Simulation summary

Crystal	Space group	Theory	Remark	Top optical phonon [cm-1]
trigonal Cd5HgSe3Te3	P3m1	Stillinger-Weber (force field)	without LO-TO splitting	242
tetragonal InGaAl2Sb4	P-42m	DFT (LDA)	without LO-TO splitting	324